* CrAs2 in P63/mmc: PBEsol lowest Γ-point phonon frequency excluding acoustic modes (imaginary reported as negative) 66.43 cm-1
* β-zirconium monosilicide in Cmcm, No. 63, +1% biaxial strain in the (010) plane: MACE-MPA-0 (machine-learned potential) lowest Γ-point phonon frequency excluding acoustic modes (imaginary reported as negative) 123.9 cm-1
* Ga₃CuAs₂Se₂ in P4̄m2, No. 115: PET-MAD-S 1.6 (machine-learned potential) lowest Γ-point phonon frequency excluding acoustic modes (imaginary reported as negative) 58.25 cm-1
* ordered ZnS₀.₅Te₀.₅ in R3m, No. 160: PET-OMAD-S (machine-learned potential) lowest Γ-point phonon frequency excluding acoustic modes (imaginary reported as negative) 37.40 cm-1
* WTe₃Se₈ in R3̄m, No. 166: rev-vdW-DF2 lowest Γ-point phonon frequency excluding acoustic modes (imaginary reported as negative) 47.14 cm-1
* ordered MgMnS₁.₅Se₀.₅ in R3m, No. 160: PET-OMat-S (machine-learned potential) (remark: not the ground state) lowest Γ-point phonon frequency excluding acoustic modes (imaginary reported as negative) 41.83 cm-1
* ordered LiGaSe₁.₅Te₀.₅ in C2, No. 5: r2SCAN lowest Γ-point phonon frequency excluding acoustic modes (imaginary reported as negative) 67.51 cm-1, orientationally averaged electronic relative permittivity ε_r,∞ 5.721, orientationally averaged refractive index in the long-wavelength limit 2.392
* SrNi in P63/mmc: r2SCAN lowest Γ-point phonon frequency excluding acoustic modes (imaginary reported as negative) 55.83 cm-1